First-principles data

At the r²SCAN level, O_i near the a-Al2O3/bixbyite In2O3(001) interface (depth 2.7 Å in a-Al2O3 from interface 2, q = +2: 1 Al, 1 In and 1 O neighbours, q = -2: 2 Al and 2 In neighbours) (remark: one site in one model; shallow levels aren't counted; the defect moves or rebonds away from this site; its depth differs with its charge) shows a stable defect charge at EF = 0, with EF measured from the VBM of bixbyite In2O3 of 2 e and a most stable charge state for EF at the bixbyite In2O3 CBM of -1 e.

In the lab, Co (hcp, P63/mmc) shows a work function of 5 eV. At the LDA on rescaled PBEsol geometries level, the (3-1-20) surface of Co (space group P63/mmc) (unreconstructed, terrace ending in a close pair of planes, vicinal to (10-10), lowest-energy edge termination in PBEsol, whose least coordinated atom is Co with 7 neighbours) (remark: not checked against measurements) shows an electron work function of 4.85 eV.

According to rev-vdW-DF2, single Pt adatom, θ-TaN(0001) with full NH coverage in place of the next N (remark: an idealized termination) has a d_min(adatom–N) at the saddle point of the lowest-energy hopping path of 2.08 Å, a zTS − z_top(clean) for the lowest-barrier hop of 0.58 Å, a q_Bader at the saddle point of the easiest hop of -0.03 e and an abs(ms) of the adatom from Hirshfeld partitioning, saddle point of the lowest-barrier hop of 0.00 μB.

At the r²SCAN level, nitrogen at the oxygen position in anatase (TiO2) (total spin moment of 1 μB in the +6 charge state and 0 μB in the +5 charge state, with a metastable structure in the +5 charge state) (remark: it has rearranged away from the named sites; one charge is never the lowest (negative U); an unsure charge correction; this method missed its lab check) shows a trap level Et − Ev (6+/5+) of 0.88 eV and a trap depth Ec − Et (6+/5+) of 1.65 eV.